DFT results

tetragonal Ga2S2Te (I4_1md), -3% biaxial strain in the (110) plane
functional: DFT-r2SCAN
V/N: 25 Å³/atom